| Crystal | Space group | Theory | Refractive index along the a axis at 589 nm | Index of refraction for b-polarized light (589 nm) | c-axis refractive index at 589 nm |
|---|---|---|---|---|---|
| GeF2 | P212121, no. 19 | r2SCAN+rVV10 shifted to the HSE06 gap | 1.74 | 1.81 | 1.79 |